DFT results

Stillinger-Weber (force field) predicts that 2H-ZnSe (+1.5% biaxial strain in the (0001) plane) has an energy relative to the unstrained structure of 3.646 meV per atom and a mean in-plane stress σ∥ (positive = tensile) of 1.750 GPa. PBEsol gives BaPbLaPO6 (F-43m) (+1% biaxial strain in the (001) plane) an energy relative to the unstrained structure of 2.236 meV per atom and a mean in-plane stress σ∥ (positive = tensile) of 2.876 GPa. MACE-MPA-0 (machine-learned potential) gives hexagonal Ru9Re (P-6m2) (-1% biaxial strain in the (0001) plane) an energy relative to the unstrained structure of 6.768 meV per atom and a mean in-plane stress σ∥ (positive = tensile) of -7.964 GPa. Stillinger-Weber (force field) predicts that a sheet of WMoS2Te2 (+1% biaxial strain in its plane) has an energy relative to the unstrained structure of 2.243 meV per atom and an avg. in-plane σ2D (tension > 0) of 1.074 N/m. SevenNet-0 (machine-learned potential) gives an isolated sheet of ScSbSeTe2 (+4% biaxial strain in its plane) an energy relative to the unstrained structure of 16.32 meV per atom and an avg. in-plane σ2D (tension > 0) of 2.036 N/m. SevenNet-l3i5+D3(BJ) (machine-learned potential) predicts that rhombohedral Ti3Zr2Ba2O12 (R-3) (+4.5% uniaxial strain along [11-20]) has an energy relative to the unstrained structure of 13.56 meV per atom and a uniaxial stress (tension positive) of 7.205 GPa. PET-OMAD-S (machine-learned potential) predicts that a sheet of Ta4SeTe (+1.5% uniaxial strain in its plane, at right angles to a shortest lattice vector) has an energy relative to the unstrained structure of 2.232 meV per atom and a uniaxial membrane stress (negative in compression) of 2.478 N/m. PBEsol predicts that orthorhombic Ni3Cs2P2I2 (Fmm2) (+0.5% biaxial strain in the (100) plane) has an energy relative to the unstrained structure of 0.075 meV per atom and a mean in-plane stress σ∥ (positive = tensile) of 0.133 GPa. SevenNet-0+D3(BJ) (machine-learned potential) gives triclinic ordered Sb2Se0.5Te2.5 (P1) (-1% biaxial strain in the (010) plane) an energy relative to the unstrained structure of 0.833 meV per atom and a mean in-plane stress σ∥ (positive = tensile) of -0.447 GPa. EAM (force field) gives monoclinic NiPdPtFe (P2/m) (+1.5% uniaxial strain along [100]) an energy relative to the unstrained structure of 1.235 meV per atom and a uniaxial stress (tension positive) of 2.078 GPa. PBE+D3(BJ) gives hexagonal AlBNP (P-6m2) (+3% uniaxial strain along [11-20]) an energy relative to the unstrained structure of 14.41 meV per atom and a uniaxial stress (tension positive) of 10.85 GPa. PBEsol gives NaHF2 (R-3m) (-2.4% uniaxial strain along [0001]) an energy relative to the unstrained structure of 1.509 meV per atom and a uniaxial stress (tension positive) of -1.590 GPa. Stillinger-Weber (force field) predicts that monoclinic Cd4SSeTe2 (Pm) (+0.5% uniaxial strain along [010]) has an energy relative to the unstrained structure of 0.147 meV per atom and a uniaxial stress (tension positive) of 0.329 GPa. MACE-MPA-0 (machine-learned potential) gives orthorhombic Ag2S (Cmcm) (+2.4% biaxial strain in the (100) plane, other dimensions held) (remark: doubtful: it relaxed to a cell whose proportions differ from the given one's by over 8%) an energy relative to the unstrained structure of 3.458 meV per atom and a mean in-plane stress σ∥ (positive = tensile) of 0.998 GPa. PBEsol gives TiWO5 (Pmn21) (+2.4% shear strain between [100] and [001]) an energy relative to the unstrained structure of 0.428 meV per atom and a stress in shear of 0.438 GPa. PET-MAD-S 1.6 (machine-learned potential) gives cubic TiBaO3 (+4.5% uniaxial strain along [001], other dimensions held) an energy relative to the unstrained structure of 20.99 meV per atom and a uniaxial stress (tension positive) of 10.91 GPa. PET-OMat-S+D3(BJ) (machine-learned potential) predicts that monoclinic MnMgSe2 (Cm) (+0.5% biaxial strain in the (001) plane) has an energy relative to the unstrained structure of 0.231 meV per atom and a mean in-plane stress σ∥ (positive = tensile) of 0.287 GPa. PET-OMat-S (machine-learned potential) gives orthorhombic ordered Ta0.75Nb0.25C (Cmmm) (+1.5% uniaxial strain along [001]) an energy relative to the unstrained structure of 3.202 meV per atom and a uniaxial stress (tension positive) of 5.919 GPa. PET-OMat-S (machine-learned potential) gives Y3TaO7 (Cmcm) (+2% biaxial strain in the (001) plane) an energy relative to the unstrained structure of 9.132 meV per atom and a mean in-plane stress σ∥ (positive = tensile) of 5.305 GPa. MACE-MPA-0 (machine-learned potential) predicts that triclinic Ga9In2YN12 (P1) (-3% biaxial strain in the (010) plane) has an energy relative to the unstrained structure of 19.68 meV per atom and a mean in-plane stress σ∥ (positive = tensile) of -8.452 GPa. PBE+D3(BJ) gives monoclinic BiSb3SeTe5 (Cm) (+2.4% biaxial strain in the (100) plane) an energy relative to the unstrained structure of 7.439 meV per atom and a mean in-plane stress σ∥ (positive = tensile) of 1.567 GPa. PBEsol predicts that hexagonal Ga2Zn4O7 (P6_3/mmc) (+1.5% uniaxial strain along [11-20]) has an energy relative to the unstrained structure of 0.922 meV per atom and a uniaxial stress (tension positive) of 1.826 GPa. MACE-MPA-0 (machine-learned potential) gives cubic Ga4CdMgO8 (F-43m) (+1% uniaxial strain along [110]) an energy relative to the unstrained structure of 0.593 meV per atom and a uniaxial stress (tension positive) of 1.672 GPa. PET-OMat-S (machine-learned potential) predicts that LaNdBi2 (R-3m) (+1.5% biaxial strain in the (0001) plane) has an energy relative to the unstrained structure of 2.709 meV per atom and a mean in-plane stress σ∥ (positive = tensile) of 0.812 GPa.